With DFT-PBEsol, we obtain for the (001) surface plane of Cr2AgS4 (chromium silver sulfide) (#12) (slab thickness = 5.3 Å) (remark: doubtful) a net magnetic moment of 0.09 μB per atom.